{"compound": "amorphous In-Ga-Zn-O (In:Ga:Zn = 1:3:6)", "system": "O atom (of those within 4 Å) whose 1s level changes most at an O vacancy holding one H (charge -1; with two electrons trapped on metals)", "method": "LAK ΔSCF on r²SCAN geometries", "remark": "not checked against measurements; a learned potential made the glass; without the cell's charged background, about 0.2 eV higher per unit of positive charge; some sites may ionize in a larger cell; some sites aren't minima in HSE06; some sites include a lasting rearrangement of the glass; most sites are probably less stable than at charge +1", "average O 1s binding energy shift of the 3 O atoms coordinated by 1 In, 1 Ga and 2 Zn, with respect to the O average in the defect-free film [eV]": -0.59, "average O 1s chemical shift for oxygen bonded to 4 Zn (5 sites, relative to the mean oxygen binding energy in the defect-free film) [eV]": -0.63}
{"compound": "hydroxylated hexagonal La2O3(0001) (10.0 OH/nm²)", "system": "O atom (bonded to Mo) of intact adsorbed MoO2Cl2, adsorbate coverage of 0.83 per nm²", "method": "PBEsol ΔSCF on r²SCAN+rVV10 geometries", "remark": "not checked against measurements; one of several forms of this termination; the surface is metastable, as it has a lower form; partly dissociated, with a bond stretched by over 18%; a bond of the surface opens; a little less sure, as it converged slowly", "EB(O 1s) − EB(O 1s, O bonded to Mo in MoO2Cl2 gas) [eV]": -4.12}